{"formula": "bimolecular gas-phase abstraction step SiCl3 + CoCl2 → SiCl4 + CoCl", "xc": "ωB97M-V//ωB97X-D3(BJ)", "remark": "this method missed its lab check on activation energies; the saddle lies below the separated products", "activation enthalpy at 298 K (from separated reactants, triplet path) [kJ/mol]": -111.0}
{"formula": "SiBr2 on a ScSi(010) surface terminated by both Sc and Si atoms (indexed with c < a < b)", "xc": "rev-vdW-DF2", "shortest bond from adsorbate Br to surface Sc [Å]": 2.88, "shortest bond from adsorbate Si to surface Si [Å]": 2.38, "shortest bond from adsorbate Si to surface Sc [Å]": 3.13, "longest Br-Si bond length within the adsorbate [Å]": 2.74}
{"formula": "pristine (111) facet of Au", "case": "ordered monolayer of the carboxylic acid C7HF5O2 (R-COOH → RCOO* + ½ H2, R = pentafluorophenyl)", "xc": "rev-vdW-DF2", "remark": "this kind of calculation missed its lab check; without the herringbone reconstruction", "packing density with the lowest energy per molecule (out of 2.75, 3.43 and 3.92) [molecules/nm²]": 3.92}
{"formula": "GaAs (gallium(III) arsenide)", "sg": "F-43m", "case": "substitutional Mn on the Ga sublattice at an anti-phase boundary on (110), after in-plane rigid-body translation from the ideal structure, charge state -1, relative to the same site in the bulk", "xc": "HSE06 on r2SCAN geometries (VASP)", "remark": "not checked against measurements; the reference site may not be converged", "site energy (0.9 Å from the fault's middle, beside 1 Ga and 3 As) [eV]": 0.521, "site energy (3.0 Å from the fault's middle, beside 4 As) [eV]": -0.090}
{"formula": "m-hafnia", "case": "Sc–Ti defect pair (Sc_Hf–Ti_Hf), charge -1, atom: Sc with 7 O at 2.06 to 2.31 Å, part of the defect", "xc": "r2SCAN ΔSCF", "remark": "such values missed their lab check, which had only other elements", "core-level Sc 2p binding-energy shift (relative to Sc on Hf's site at charge -1) [eV]": 0.10, "initial-state part of the Sc 2p shift (relative to Sc on Hf's site at charge -1) [eV]": 0.18, "final-state (screening) part of the Sc 2p shift (relative to Sc on Hf's site at charge -1) [eV]": -0.08}
{"formula": "layered hexagonal AlN co-doped with 8.33 cat% Mg and 8.33 cat% Hf, held flat", "case": "pinned to the wurtzite polymorph's (0001) surface mesh, biaxial in-plane strain of +1%, cation disorder from a single Al40Mg4Hf4N48 SQS", "xc": "HSE06 on r2SCAN+rVV10 geometries", "remark": "not checked against measurements", "energy relative to the wurtzite film [meV per formula unit]": 254.8}
{"formula": "cyclo[C(CH2)CHCHCHCH] adsorbed on Ir(100)", "xc": "rev-vdW-DF2", "shortest bond from adsorbate C to surface Ir [Å]": 2.14, "longest C-C bond length within the adsorbate [Å]": 1.49}
{"formula": "hydroxylated α-Al2O3(0001), with 15.3 bridging OH per nm²", "case": "reaction O-H* + PCl3 → O-PCl2* + HCl (first ligand exchange), lateral cell size 1.37 nm²", "xc": "HSE06-D3(BJ)//r2SCAN+rVV10", "remark": "r2SCAN+rVV10 missed its lab check on barriers", "activation barrier (from the adsorbed state) [eV]": 0.80, "transition-state energy (relative to the separated reactants) [eV]": 0.11, "reverse barrier (from the adsorbed products) [eV]": 1.35, "overall barrier (largest rise from any state to a later one, desorption included) [eV]": 0.80}
{"formula": "hydroxylated wz-ZnO(0001) (5.6 μ-OH nm⁻²)", "case": "surface Zn atom (bonded to 3 O, and to O of the adsorbate; 1.2 Å below the adsorbate-free surface's top heavy atom) beside reacted H2O2 (split into HO2 (on Zn) and H (on O)), adsorbate coverage of 0.92 per nm²", "xc": "PBEsol ΔSCF on r2SCAN+rVV10 geometries", "remark": "the slab has an unscreened polarization field; the slab's own field lowers the top's lines by roughly 0.2 eV against the substrate's; its calibration, in a metal, may not carry over; other products may be lower", "core-level Zn 2p3/2 binding energy (from the vacuum level of the adsorbate-free surface, calibrated to one measured line) [eV]": 1024.15}
{"formula": "Co (cobalt)", "sg": "P63/mmc", "case": "O atoms randomly occupying interstitial sites, defect-to-lattice-site ratio 3.1:100, initial spin moments aligned parallel", "xc": "r2SCAN on PBEsol geometries", "remark": "this functional tends to overestimate metals' moments", "mean size of an atom's magnetic moment [μB]": 1.75, "largest size of an atom's magnetic moment [μB]": 1.86}
{"formula": "WS2", "sg": "P63/mmc", "case": "cleavage on the (0001) plane, 2H polytype, cut between atomic planes 3.12 Å apart, with S outermost on both sides", "xc": "r2SCAN+rVV10", "rigid separation energy (at a rigid opening of 0.15 Å) [J/m²]": 0.008, "rigid separation energy (at a rigid opening of 0.3 Å) [J/m²]": 0.026, "rigid separation energy (at a rigid opening of 0.45 Å) [J/m²]": 0.051, "rigid separation energy (at a rigid opening of 0.6 Å) [J/m²]": 0.078, "rigid separation energy (at a rigid opening of 0.8 Å) [J/m²]": 0.114, "rigid separation energy (at a rigid opening of 1.05 Å) [J/m²]": 0.156}
{"formula": "amorphous 2:1:3 indium-gallium-zinc oxide", "case": "O atom (neighbours Zn at 1.86 Å (which has 3 O), In at 2.15 Å (6 O), In at 2.17 Å (6 O), In at 2.31 Å (5 O); 2.54 Å from the defect) at an O vacancy (charge 0; the missing O was bonded to 2 In, 1 Ga and 1 Zn; nearest metals Ga at 1.7 Å, In at 2.1 Å, In at 2.4 Å, Zn at 2.7 Å and Zn at 2.9 Å)", "xc": "LAK with a full core hole on r2SCAN geometries", "remark": "such values missed their lab check; a learned potential made the glass; it may ionize in a larger cell", "shift of the onset of the O K-edge absorption (relative to the same atom without the defect) [eV]": -0.27, "shift of the centroid of the O K-edge absorption (relative to the same atom without the defect) [eV]": -0.19}
{"formula": "wurtzite aluminum nitride", "sg": "P63mc", "case": "Be–Ti defect pair (Be_Al–Ti_Al), charge -1, spin 1/2, about Cs symmetry, nucleus: Al with 4 N at 1.85 to 1.92 Å, 3.07 Å from the atom with the most spin, mean of 2 alike", "xc": "r2SCAN on HSE06 geometries", "quadrupole coupling eQVzz/h of ²⁷Al [MHz]": 3.66, "net spin on the atom (in its Voronoi cell) [electrons]": 0.004}
{"formula": "diamond-cubic Ge", "sg": "Fd-3m", "case": "S on Ge's site next to S on Ge's site, at the measured lattice, charge +2, D3d symmetry, local vibrational mode: the 2nd highest of 2, 2-fold degenerate", "xc": "r²SCAN", "share of the mode's kinetic energy (on a Ge 2.38 Å from the defect's S, the 5th highest in share of 6 such)": 0.04, "share of the mode's kinetic energy (on a Ge 2.38 Å from the defect's S, the 6th highest in share of 6 such)": 0.04}
{"formula": "calcium and tantalum co-doped ZrO2, monoclinic P21/c polymorph, 6.25% and 12.5% of cation sites respectively", "case": "stress-free, Zr26Ta4Ca2O64 SQS supercell, one configuration", "xc": "r2SCAN+rVV10", "monoclinic angle [degrees]": 99.1, "volume per cation site [Å³]": 34.86}
{"formula": "monoclinic zirconium dioxide", "sg": "P21/c", "case": "C–Sc defect pair (C_O–Sc_Zr), charge +1, spin 1, on the O site with 3 Zr at a mean 2.09 Å, about C1 symmetry, nucleus: O with 4 Zr at 2.12 to 2.33 Å, 2.59 Å from the atom with the most spin", "xc": "PBEsol on HSE06 geometries", "isotropic ¹⁷O hyperfine coupling a [MHz]": -10.1, "axial ¹⁷O hyperfine coupling b (A∥ = a + 2b) [MHz]": -2.87, "quadrupole coupling eQVzz/h of ¹⁷O [MHz]": -0.90, "net spin on the atom (in its Voronoi cell) [electrons]": 0.044}